First-principles data

When the (001) facet of BaMoO4 (barium molybdate) (P2_1/m, monoclinic) (thickness t = 14.9 Å) is calculated with r2SCAN, the surface energy σ is 0.32 J m-2.

When the Mg2Au3Ag3 (010) surface (Immm, orthorhombic) (thickness t = 9.6 Å) is calculated with r2SCAN (remark: doubtful), the density of states within about 0.2 eV of the Fermi energy is 0.294 states/eV per atom.

When Ir substituting for Co (8-fold site) in MnCo3Ga4 (P4/mmm) (1 in 12) is calculated with GAM (remark: doubtful), the maximum atom-resolved spin moment is 3.277 μB.

When the (010) surface of HfCoSi (Pnma) (3.8 Å film) is calculated with r²SCAN+rVV10, the density of states within about 0.2 eV of the Fermi energy is 0.929 states/eV per atom.